formula & case & theory & remark & (+2/+1) charge transition level above the VBM of amorphous In3GaZn2O8 [eV] \\
\hline
vacant O site near the boundary between non-crystalline HfO2 and non-crystalline In3GaZn2O8 & z = 2.9 Å into amorphous In3GaZn2O8, with z = 0 at interface 1 & TASK & one site in one model; one charge is only metastable; the glass itself may hold the carrier; includes a wider rearrangement of the stack; a lower structure may be missing; the same calculation in HSE06 missed its lab check & 2.46 \\